Simulation summary

| Compound | System | Method | Remark | Result |
|---|---|---|---|---|
| amorphous SiO2 with 4.1 OH per nm² | reaction MoF6 → MoF5* + F* at a full inhibitor layer of butylphosphonic acid (bound by BuPO3H2 + OH* → PC4H10O3* + H2O; 3.4 per nm²), less one molecule per cell,, 1.45 nm² cell | rev-vdW-DF2//r²SCAN+rVV10 | not checked against measurements; an unconfirmed saddle; one patch of a glass that a learned potential made; the slab has a lower form | ΔE$_{TS}$ (vs. separated reactants) 0.81 eV; barrier height measured from the adsorbed state 1.58 eV |
| a-HfO$_{2}$ with an OH site density of 6.7 sites/nm² | reaction O-H* + HfCp(NMe2)3 → O-Hf(C5H5)(NMe2)2* + HNMe2 (HfCp(NMe2)3 = (cyclopentadienyl)tris(dimethylamido)hafnium) at a full inhibitor layer of iodoethane (bound by EtI → C2H5* + I*; 1.7 per nm²), less one molecule per cell,, supercell area of 1.19 nm² | ωB97M-V//r²SCAN+rVV10 | not checked against measurements; one patch of a glass that a learned potential made | ΔE$_{TS}$ (vs. separated reactants) -0.88 eV; barrier height measured from the adsorbed state 0.65 eV; transition-state energy difference between the inhibited and uninhibited surfaces (inhibited − uninhibited, each at its best site) 0.93 eV; E(adsorbed products) − E(separated reactants) -1.60 eV; reaction energy from the separated reactants to the separated products -1.11 eV |
| Mo(110) (clean surface) | reaction TaCl5 → TaCl4* + Cl* at a full inhibitor layer of butanethiol (bound by BuSH → C4H9S* + ½ H2; 5.9 per nm²), supercell area of 1.54 nm² | rev-vdW-DF2//r²SCAN+rVV10 | not checked against measurements; its electronic state is in doubt; the inhibitors move aside, over an unknown barrier; the top may be a constrained point on the way into the layer | ΔE$_{TS}$ (vs. separated reactants) 2.68 eV |
| porous low-k organosilicate glass (SiCOH) with two methyl groups per three Si atoms (simulated as Si$_{27}$C$_{18}$O$_{45}$H$_{54}$) | reaction Si-CH3 + HCl → Si-Cl + CH4 of one molecule with one Si-CH3 bond, lowest of all such bonds tested | rev-vdW-DF2 on r²SCAN+rVV10 geometries | barely checked against measurements; the glass is a bond-switching model; probably about 0.2 eV too low, to judge by coupled cluster on molecules | relative TS energy ΔE$_{TS}$ (w.r.t. the gas-phase reactant and guest-free glass) 1.43 eV |
| bare C54 TiSi$_{2}$(001) surface | reaction AcOH → C2H3O2* + H* (by C-H scission; AcOH = acetic acid), supercell area of 1.57 nm² | r²SCAN+rVV10 | this method missed its lab check on barriers; the slab has a lower form | ΔE$_{TS}$ (vs. separated reactants) -0.45 eV |
| native copper oxide modeled as Cu$_{2}$O(100) with 5.6 bridging OH nm⁻² | reaction Mo(C6H6)2 → C12H11Mo* + H* (by C-H scission), supercell area of 1.43 nm² | rev-vdW-DF2//r²SCAN+rVV10 | r2SCAN+rVV10 missed its lab check on barriers; a lower path may exist; a structure isn't fully relaxed | ΔE$_{TS}$ (vs. separated reactants) 0.81 eV |
| amorphous Si3N4 with 4.3 NH2 and 4.3 NH per nm² | reaction Ru(tmm)(CO)3 → Ru(tmm)(CO)2* + CO (Ru(tmm)(CO)3 = tricarbonyl(trimethylenemethane)ruthenium) at a full inhibitor layer of CF3COOH (bound by CF3COOH + NH2* → C2O2F3* + NH3; 3.4 per nm²), less one molecule per cell,, 1.16 nm² cell | ωB97M-V//r²SCAN+rVV10 | not checked against measurements; an unconfirmed saddle; its edge-sharing tetrahedra may be unusually reactive; one patch of a glass that a learned potential made; the slab has a lower form | ΔE$_{TS}$ (vs. separated reactants) 0.91 eV; barrier height measured from the adsorbed state 1.69 eV; transition-state energy difference between the inhibited and uninhibited surfaces (inhibited − uninhibited, each at its best site) 0.06 eV |
| Si(100)-(2×1) with two H per dimer, one on each dimer atom | reaction MoOCl4 → MoOCl3* + Cl* (opening one of the surface's Si-Si bonds), supercell area of 1.18 nm² | HSE06-D3(BJ)//r²SCAN+rVV10 | r2SCAN+rVV10 missed its lab check on barriers; a higher saddle may lie on the way; a spin crossing wasn't calculated; from a constrained structure, not a true saddle; its electronic state is in doubt; the path was followed in a higher electronic state | ΔE$_{TS}$ (vs. separated reactants) -2.31 eV |